Calculated properties

| Compound | System | Method | Remark | Result |
|---|---|---|---|---|
| TiN(111) slab capped by a complete layer of NH in place of the next N plane | Ti atom (in C6H18N3Ti; bonded to 3 N, and to 3 N of the surface) of the adsorbed product of the step N-Ti(NEtMe)3* + NH3 → N-Ti(NH2)(NEtMe)2* + HNEtMe (earlier: Ti(NEtMe)4 binds at N-H and loses NEtMe as HNEtMe), at a coverage of 1.08/nm² | RPBE ΔSCF on r²SCAN+rVV10 geometries | its lab check passed, but had no case like this; an idealized termination; its calibration, in a metal, may not carry over; the product may have lower forms; less sure for a transition metal in a compound | binding energy of the Ti 2p3/2 photoemission line (zero at the Fermi level, calibrated using one measured line) 455.67 eV |
| bare anatase-phase TiO2 (101) substrate | surface Ti atom (bonded to 5 O, and to O of the adsorbate; 0.8 Å below the adsorbate-free surface's top heavy atom) beside intact adsorbed O3, at a coverage of 0.86/nm² | r²SCAN ΔSCF on r²SCAN+rVV10 geometries | its calibration, in a metal, may not carry over; less sure for a transition metal in a compound | EB(Ti 2p3/2) (adsorbate-free surface E_vac = 0, calibrated to one experimental line) 463.36 eV |
| clean C54 TiSi2(001) surface | surface Ti atom (bonded to 8 Si, and to Br of the adsorbate; 0.1 Å above the adsorbate-free surface's top heavy atom; one of 2 alike) beside reacted Br2 (split into 2 × Br (on Ti)), at a coverage of 0.64/nm² | r²SCAN ΔSCF on r²SCAN+rVV10 geometries | its lab check passed, but had no case like this; the thin slab distorts; the surface is metastable, as it has a lower form; its calibration, in a metal, may not carry over; other products may be lower | binding energy of the Ti 2p3/2 photoemission line (zero at the Fermi level, calibrated using one measured line) 454.24 eV |
| clean Ti(0001) | surface Ti atom (bonded to 9 Ti, and to Cl and Si of the adsorbate; 0.1 Å above the adsorbate-free surface's top heavy atom) beside reacted SiMe3Cl (split into C3H7Si (on Ti), 2 × H (on Ti) and Cl (on Ti)), at a coverage of 0.84/nm² | PBEsol ΔSCF on r²SCAN+rVV10 geometries | its lab check passed, but had no case like this; other products may be lower | binding energy of the Ti 2p3/2 photoemission line (zero at the Fermi level, calibrated using one measured line) 453.83 eV; Ti 2p3/2 core-level shift with respect to the substrate line 0.10 eV |